Calculated properties

ZnGa2O4(100) [Fd-3m] contacted by YPd3(100) [Pm-3m]
functional: r2SCAN+rVV10 with HSE06 band edges
remark: this method failed a lab check: a barrier's change between two metals on one substrate
electron barrier: 0.285 eV
hole barrier: 4.13 eV

GaGeTe(0001) [R-3m] contacted by Au(100) [Fm-3m]
functional: r2SCAN+rVV10 with HSE06 band edges
remark: this method failed a lab check: a barrier's change between two metals on one substrate
electron barrier: 0.405 eV
hole barrier: 0.399 eV

NaF(100) [Fm-3m] contacted by TiTe2(0001) [P-3m1]
functional: r2SCAN+rVV10 with HSE06 band edges
remark: this method failed a lab check: a barrier's change between two metals on one substrate
electron barrier: 5.10 eV
hole barrier: 3.73 eV

AlAs(110)–Ca interface
functional: r2SCAN with HSE06 band edges
remark: this method failed a lab check: a barrier's change between two contacts on one III–V crystal; this method failed a lab check: a barrier's change between two nitrides or other such compounds on Si or Ge
electron barrier: 0.474 eV
hole barrier: 1.52 eV

Pt(001) on top of YTaO4(−111)
functional: r2SCAN+rVV10 with HSE06 band edges
electron barrier: 2.66 eV

Fm-3m Pt(100) on I41/a SrZnF4(001)
functional: r2SCAN+rVV10 with HSE06 band edges
remark: this method failed a lab check: a barrier's change between two metals on one substrate
electron barrier: 2.66 eV
hole barrier: 5.00 eV

SiGe(110)–SrSi interface
functional: r2SCAN with HSE06 band edges
electron barrier: 0.638 eV
hole barrier: 0.397 eV

RbTmO2(0001) [R-3m] contacted by PdSb2(111) [Pa-3]
functional: r2SCAN+rVV10 with HSE06 band edges
remark: this method failed a lab check: a barrier's change between two metals on one substrate; 4f levels left out
electron barrier: 4.37 eV
hole barrier: 0.743 eV

CdTe(001)–K interface
functional: r2SCAN with HSE06 band edges
remark: this method failed a lab check: a barrier's change between two contacts on one III–V crystal; this method failed a lab check: a barrier's change between two nitrides or other such compounds on Si or Ge
electron barrier: 0.602 eV
hole barrier: 0.641 eV

Sr2TiO4(001) [I4/mmm] contacted by Re(10-10) [P63/mmc]
functional: r2SCAN+rVV10 with HSE06 band edges
remark: this method failed a lab check: a barrier's change between two metals on one substrate
electron barrier: 0.104 eV
hole barrier: 3.43 eV

P4/mmm TiAl(110) on R-3m NaInS2(10-14)
functional: r2SCAN+rVV10 with HSE06 band edges
remark: this method failed a lab check: a barrier's change between two metals on one substrate
electron barrier: 0.170 eV
hole barrier: 2.63 eV

Ba2SnO4(001) [I4/mmm] contacted by Cu(100) [Fm-3m]
functional: r2SCAN+rVV10 with HSE06 band edges
remark: this method failed a lab check: a barrier's change between two metals on one substrate
electron barrier: 1.15 eV
hole barrier: 3.27 eV

Si(110)–CoSi2 interface, with interfacial S
functional: r2SCAN with HSE06 band edges
remark: this method failed a lab check: a barrier's change on adding atoms
electron barrier: 0.360 eV
hole barrier: 0.759 eV

Pm-3m LaZn(111) on P63/mmc MoTe2(0001)
functional: r2SCAN+rVV10 with HSE06 band edges
remark: this method failed a lab check: a barrier's change between two metals on one substrate
electron barrier: 0.268 eV
hole barrier: 0.940 eV

MgB7(001) [Imma] contacted by Ti3SiC2(0001) [P63/mmc]
functional: r2SCAN+rVV10 with HSE06 band edges
remark: this method failed a lab check: a barrier's change between two metals on one substrate
electron barrier: 0.786 eV
hole barrier: 1.37 eV

P63/mmc Ho(0001) on P-1 CaGe2O5(10-1), fit 2
functional: r2SCAN+rVV10 with HSE06 band edges
remark: this method failed a lab check: a barrier's change between two metals on one substrate; 4f levels left out
electron barrier: 0.875 eV
hole barrier: 3.80 eV